monoclinic ordered Mg0.8Zn0.2O [C2/c]
functional: r2SCAN+U, scaled to measurement
Mn²⁺ emission energy (r2SCAN+U): 1.68 eV

rhombohedral NaCdAs7O18 [R3m]
functional: a fit to the RPA's screening (on r2SCAN's bands)
inverse screening radius: 1.42 Å⁻¹